Compound	Symmetry	Case	Method	Result
SrSn3Te4	R-3m	elements: metals	r2SCAN+rVV10	formation energy of the most stable exchange antisite pair -0.13 eV
Ni5GeO4(BO3)2(110)	Pmc21	-	r2SCAN+U	E_surf 1.11 J m⁻²
Ta3Mo4	I4/mmm	-	RPBE	*CO adsorption energy ΔE from RPBE -1.648 eV
PbTiO4(110)	I41md	-	r2SCAN	E_surf 0.83 J m⁻²
TiV8W3(10-11)	P3m1	-	r2SCAN	E_surf 3.19 J m⁻²
CSe15O32	Cm	-	HSE06+D3	ΔE_f -0.68 eV atom⁻¹
In4SiS4	Pa-3	-	r2SCAN	mean atomic volume 25.6 Å^3/atom
Sc3Ni6Zn2	Im-3m	-	r2SCAN+rVV10	ΔE_f -0.46 eV atom⁻¹